Simulation summary

tetragonal beta-bismuth oxide (110) surface by r2SCAN → surface formation energy 0.4 J m⁻²